* cubic CoSi2 (cobalt silicide) (Fm-3m, cubic), W diffusing by the vacancy mechanism, substitutional on the Co site, paired with V_Co: r2SCAN meta-GGA net atomic charge of W from Bader analysis, lowest-energy state 0.20 e, magnetic moment of W in the lowest-energy state 0.0 Bohr magnetons, relaxation volume Ω_rel of the lowest-energy state 7.1 Å³, shortest W–Si interatomic distance in the most stable configuration 2.42 angstrom, shortest W–Co interatomic distance in the most stable configuration 2.63 angstrom
* N on O's site in amorphous In-Ga oxide (In:Ga = 1:1), at an O site originally bonded to Ga at 1.82 Å, In at 2.03 Å, Ga at 2.11 Å, Fermi level at the conduction band minimum, against ½N2 and ½O2: HISS (remark: a learned potential made the glass; not checked against measurements, and a related check on crystals missed; one site in one model) charged-state formation energy (q = +1) 5.71 eV
* (Mg, Ta)-codoped w-GaN with Mg on 16.7% and Ta on 8.33% of cation sites, fully relaxed, single Ga36Mg8Ta4N48 SQS: r2SCAN+rVV10 (remark: not checked against measurements) static dielectric constant perpendicular to c at fixed strain 10.06, static dielectric tensor component ε33 at fixed strain 11.29
* alpha-GeTe (R3m, rhombohedral), Cd at the Ge position: r2SCAN+rVV10 cadmium Bader net charge at a total defect charge of 0 0.61 e